DFT results

Compound & Space group & Theory & ΔH$_f$ [eV/atom] \\
\hline
Yb & Fm-3m & r2SCAN meta-GGA & 0.0 \\
VSn$_2$La$_{12}$NaO$_{24}$ & R$\bar{3}$, no. 148 & r2SCAN meta-GGA & -3.3 \\
NiIrSn & P63/mmc & r2SCAN meta-GGA & -0.1 \\
Ru$_2$Ba$_5$O$_9$I$_2$ & P6$_3$/mmc, no. 194 & r2SCAN meta-GGA & -2.3 \\
Al$_4$Mg$_7$Cu$_4$TlSe$_{16}$ & P2, no. 3 & r2SCAN meta-GGA & -1.0 \\
GaPdBa$_2$Si$_2$ & Pmm2, no. 25 & optB88-vdW & -0.6 \\
Th$_2$CAs & P6$_3$/mmc, no. 194 & r2SCAN+rVV10 & -0.9 \\
Lu4Sc4GaAl7O24 & P-1 & HSE06 hybrid DFT & -3.3 \\
Mo$_8$HgBa$_{23}$O$_{48}$ & P$\bar{1}$, no. 2 & r2SCANh & -2.7 \\
GaCu$_{17}$P$_9$ & I$\bar{4}$m2, no. 119 & r2SCAN meta-GGA & -0.1 \\
RbHfAsSe & P21/m & r2SCAN meta-GGA & -1.3 \\
CsYSc2Te4 & R3m & r2SCAN meta-GGA & -1.5 \\